First-principles data

| Crystal | Case | Method | Remark | Result |
|---|---|---|---|---|
| CuAu-I ordered In₀.₅Ga₀.₅As | S_As–Zn_Ga, In and Ga in alternate (001) planes (the real alloy is mostly random), charge 0, atom: As with 1 Ga at 2.46 Å, 1 Zn at 2.46 Å and 2 In at 2.60 Å, 2.5 Å from the defect | PBEsol ΔSCF on r²SCAN geometries | such values missed their lab check; one k-point can split like atoms by about 0.3 eV | ΔE_B(As 3d) relative to the perfect crystal -0.22 eV |
| Al₂O₃-covered In₀.₅Ga₀.₅As(110) | As atom (bonded to 2 Ga at 2.42 to 2.54 Å, 1 Al at 2.51 Å and 1 In at 2.62 Å; 1.5 Å from the defect's centre; 0.7 Å into the In0.5Ga0.5As from the interface) at an As dangling bond (backed by two Ga and one In) with added F (charge -2; 0.7 Å into the amorphous Al2O3 from the interface) in a stack | r²SCAN ΔSCF on HSE06 geometries | atoms' shifts narrowly missed their lab check; one small model of the interface; the alloy is an ordered stand-in; the passivant doesn't stay bonded at the defect; the defect has rebonded away from its first site | ΔBE (As 3d, same atom, with defect minus without) -1.17 eV |
| gallium arsenide (GaAs) | S_As–Hᵢ, charge 0, atom: As with 4 Ga at 2.42 to 2.46 Å, 2.9 Å from the defect | PBEsol ΔSCF on r²SCAN geometries | such values missed their lab check; one k-point can split like atoms by about 0.3 eV | ΔE_B(As 3d) relative to the perfect crystal -0.13 eV |
| Al₂O₃/Ga-terminated GaAs(001) | As atom (bonded to 3 Ga at 2.37 to 2.46 Å and 1 Mg at 2.50 Å; bonded to the added Mg; 2.2 Å into the GaAs from the interface) at a Ga dangling bond (backed by two As and one O) with Mg in place of the Ga (charge 0; at the interface) in a stack | r²SCAN ΔSCF on HSE06 geometries | atoms' shifts narrowly missed their lab check; one small model of the interface; includes a wider rearrangement of the stack; atoms move off their sites; the defect has rebonded away from its first site | ΔBE (As 3d, same atom, with defect minus without) -0.30 eV |